transition-state theory on r²SCAN+rVV10 (no better than guessing on published processes) gives the initial uptake of (1-ethyl-1,4-cyclohexadiene)(ethylbenzene)ruthenium with no inhibitor on bare Ru(0001) versus 4H-SiC(0001), with one OH on each top Si atom (precursor at 10 Pa) (remark: this method missed its lab check on sticking probabilities; first steps on ideal surfaces, not a film's selectivity; the limits are for a further step that takes 1 s or no time; this approach missed its lab check on selectivity; uptake on Ru(0001) may be too high; uptake on hydroxylated SiC is rough) a lower end of the estimated range of log10 of the Ru(0001) versus hydroxylated SiC uptake-rate ratio at 150 °C of 18.3, a lower end of the estimated range of log10 of the Ru(0001) versus hydroxylated SiC uptake-rate ratio at 250 °C of 15.9, a lower end of the estimated range of log10 of the Ru(0001) versus hydroxylated SiC uptake-rate ratio at 350 °C of 14.1, an upper limit of lg of the ratio of uptake rates, Ru(0001) over hydroxylated SiC, at 150 °C of 25.3, an upper limit of lg of the ratio of uptake rates, Ru(0001) over hydroxylated SiC, at 250 °C of 23.7 and an upper limit of lg of the ratio of uptake rates, Ru(0001) over hydroxylated SiC, at 350 °C of 20.7.